First-principles data

| Crystal | Case | Method | Remark | Energy of removal at the most favourable site found, using surface ligands where any are needed [eV] |
|---|---|---|---|---|
| otherwise bare In2O3(111) slab in the bixbyite structure carrying 10.1 adsorbed HF per nm² | removal of one surface atom as InF3(g), 1.78 nm² surface cell | RPBE//r2SCAN+rVV10 | not checked against measurements; a rebuilt layer, which a real surface needn't reach; an upper bound | 1.19 |
| HCl-adsorbed rutile TiO2(110) (surface density 3.5 HCl nm⁻², no preadsorbed species) | removal of one surface atom as H2O(g), 1.15 nm² surface cell | HSE06//r2SCAN+rVV10 | not checked against measurements; a rebuilt layer, which a real surface needn't reach; an upper bound; sensitive to the slab's thickness | 1.12 |